Calculated properties

We ran r2SCAN meta-GGA on Ni(Bi) in kusachiite (Bi2CuO4) (1 in every 8 substituted) (remark: not the ground state) and found that its DOS near EF (about ±0.4 eV) is 0.137 states/eV per atom, its spin polarization near the Fermi level is 88.20 %, its total magnetic moment per cell is 5 μ_B and its largest local spin magnetic moment μ_spin is 1.606 μ_B.
When Pd substituting for Fe in bcc Fe (Im-3m) (12.5% Pd) is calculated with DFT-LDA, the DOS near EF (about ±0.4 eV) is 0.998 states/eV per atom, the spin polarization near the Fermi level is -4.34 %, the total magnetic moment per cell is 17.35 μ_B and the largest local spin magnetic moment μ_spin is 2.485 μ_B.